Computed values

Task: estimate the DFT (LDA) result for Se1 Te1 W1 (space group Pm, No. 6).
Answer: density of states within about 0.4 eV of the Fermi level 0.275 states/eV per atom

Q: What does DFT-PBE give for a neutral Al vacancy defect (Vac_Al) (site 6 of 6) in Al2 Rh1 Ru1 (space group Pm, No. 6) (24 atoms/cell) (remark: doubtful)?
A: The density of states within about 0.4 eV of the Fermi level is 0.589 states/eV per atom.

Q: What does DFT (LDA) give for a neutral Mo-on-P antisite (Mo_P) in Mo1 Ni1 P2 (space group P6_3/mmc, No. 194) (32 atoms/cell)?
A: The density of states within about 0.4 eV of the Fermi level is 0.388 states/eV per atom.

Q: What does DFT (LDA) give for a neutral S-on-Mo antisite (S_Mo) in Mo2 S8 Ta1 W1 (space group P-6m2, No. 187) (36 atoms/cell)?
A: The density of states within about 0.4 eV of the Fermi level is 0.285 states/eV per atom.

Q: What does DFT-PBEsol give for a substitutional Co impurity at the Ni site (Co_Ni) in CaF2-type nickel disilicide (doped with 6.25% cobalt) (remark: doubtful)?
A: The density of states within about 0.4 eV of the Fermi level is 0.309 states/eV per atom.

Task: estimate the DFT (LDA) result for S3 Se1 Ti2 (space group P3m1, No. 156) (remark: doubtful: the average over energy may be far from the value at the Fermi level itself, and can even change the other way).
Answer: density of states within about 0.4 eV of the Fermi level 0.457 states/eV per atom

Q: What does DFT-PBEsol give for a substitutional N impurity at the O site (N_O) in zincblende copper(II) oxide (doped with 6.25% nitrogen)?
A: The density of states within about 0.4 eV of the Fermi level is 0.998 states/eV per atom.

Task: estimate the DFT-PBEsol result for Be12 Ti1 (space group C2/m, No. 12).
Answer: density of states within about 0.4 eV of the Fermi level 0.212 states/eV per atom

Q: What does DFT-r2SCAN give for Se substituting for As (next to 4 Al) in GaAl5N3As3 (space group P3m1) (1 in 12)?
A: The density of states within about 0.4 eV of the Fermi level is 0.069 states/eV per atom.

Q: What does DFT-PBE give for a substitutional S impurity at the N site (S_N) (site 1 of 3) in C1 Hf6 N5 (space group P-3m1, No. 164) (1-in-15 replacement)?
A: The density of states within about 0.4 eV of the Fermi level is 0.277 states/eV per atom.

Task: estimate the DFT-PBE result for a substitutional Mn impurity at the W site (Mn_W) (site 1 of 2) in C5 Mo2 Ta1 W2 (space group P3m1, No. 156) (doped with 16.7% manganese).
Answer: density of states within about 0.4 eV of the Fermi level 0.279 states/eV per atom

Q: What does DFT-PBE give for Zn substituting for Si in WSi2 (space group Immm) (under -0.5% of biaxial strain in the (100) plane, 1 in 18) (remark: doubtful)?
A: The density of states within about 0.4 eV of the Fermi level is 0.212 states/eV per atom.

Q: What does DFT-r2SCAN give for a substitutional In impurity at the Ir site (In_Ir) in Ir1 Pt7 (space group Cmmm, No. 65) (1-in-4 replacement)?
A: The density of states within about 0.4 eV of the Fermi level is 1.297 states/eV per atom.

Task: estimate the DFT-PBEsol result for C substituting for N in Ca3AuN (space group Pm-3m) (25% C).
Answer: density of states within about 0.4 eV of the Fermi level 0.554 states/eV per atom

Q: What does DFT-PBEsol give for an Ag substitutional (Ag_Ge) (site 1 of 2) in germanium (space group P6_3/mmc, No. 194) (1-in-36 replacement)?
A: The density of states within about 0.4 eV of the Fermi level is 0.459 states/eV per atom.

Q: What does DFT-r2SCAN give for Al2 Si2 Sr1 (space group P-3m1, No. 164)?
A: The density of states within about 0.4 eV of the Fermi level is 0.101 states/eV per atom.

Q: What does DFT (LDA) give for Zr5C2N3 (space group R-3m)?
A: The density of states within about 0.4 eV of the Fermi level is 0.261 states/eV per atom.

Task: estimate the DFT-PBE result for Mo substituting for Mn in Mn2Al2PbGe (space group P4mm) (12.5% Mo).
Answer: density of states within about 0.4 eV of the Fermi level 0.440 states/eV per atom, spin polarisation near the Fermi level -11.13 %, net spin moment of the cell 15.85 μB and largest spin moment on one atom 2.585 μB

Q: What does DFT (LDA) give for Br1 N1 Na2 (space group P-6m2, No. 187)?
A: The density of states within about 0.4 eV of the Fermi level is 0.324 states/eV per atom.

Q: What does DFT-PBE give for Cu3HgC (space group R-3m)?
A: The density of states within about 0.4 eV of the Fermi level is 0.313 states/eV per atom.

Task: estimate the SCAN result for Al10 Nb1 W1 (space group P312, No. 149) (remark: doubtful).
Answer: density of states within about 0.4 eV of the Fermi level 0.275 states/eV per atom

Q: What does PBE+D3(BJ) give for Nb4Se7Te (space group P3m1) (remark: doubtful)?
A: The density of states within about 0.4 eV of the Fermi level is 0.736 states/eV per atom.

Task: estimate the WC result for a substitutional Si impurity at the C site (Si_C) in rocksalt niobium monocarbide (space group Fm-3m, No. 225) (doped with 6.25% silicon).
Answer: density of states within about 0.4 eV of the Fermi level 0.365 states/eV per atom

Task: estimate the PBE+D3(BJ) result for S substituting for As in Ga4AsSb3 (space group R3m) (1 in 4).
Answer: density of states within about 0.4 eV of the Fermi level 0.091 states/eV per atom

Task: estimate the DFT-r2SCAN result for a substitutional Ge impurity at the Ga site (Ge_Ga) in Al1 B1 Ga1 In1 Sb4 (space group Cm, No. 8) (1-in-4 replacement).
Answer: density of states within about 0.4 eV of the Fermi level 0.117 states/eV per atom

Task: estimate the DFT-PBEsol result for a neutral Mo vacancy defect (Vac_Mo) in Mo2 N5 W3 (space group P-6m2, No. 187) (40 atoms/cell).
Answer: density of states within about 0.4 eV of the Fermi level 0.475 states/eV per atom

Q: What does optB86b-vdW give for TaW3S6Te2 (space group P3m1) (remark: doubtful)?
A: The density of states within about 0.4 eV of the Fermi level is 0.242 states/eV per atom.

Q: What does DFT-PBE give for a neutral Hf vacancy defect (Vac_Hf) (next to 6 N) in C3 Hf5 N2 (space group R-3m, No. 166) (30 atoms/cell) (remark: doubtful: it relaxed to a cell whose proportions differ from the given one's by over 8%)?
A: The density of states within about 0.4 eV of the Fermi level is 0.107 states/eV per atom.

Q: What does DFT-PBEsol give for a substitutional O impurity at the P site (O_P) in niobium phosphide (space group P6_3/mmc, No. 194) (doped with 25% oxygen)?
A: The density of states within about 0.4 eV of the Fermi level is 0.406 states/eV per atom.

Q: What does DFT-r2SCAN give for a substitutional Al impurity at the Pb site (Al_Pb) in Pb1 Pd6 Zn1 (space group P4/mmm, No. 123) (1-in-4 replacement)?
A: The density of states within about 0.4 eV of the Fermi level is 0.757 states/eV per atom.

Task: estimate the DFT-PBE result for a substitutional Se impurity at the Sb site (Se_Sb) (next to 1 Ga and 3 In) in As1 Ga2 In1 Sb2 (space group P3m1, No. 156) (1-in-8 replacement).
Answer: density of states within about 0.4 eV of the Fermi level 0.121 states/eV per atom

Q: What does DFT-PBEsol give for neutral H at an interstitial site (H_i) in alpha-zirconium (36 atoms/cell)?
A: The density of states within about 0.4 eV of the Fermi level is 1.095 states/eV per atom.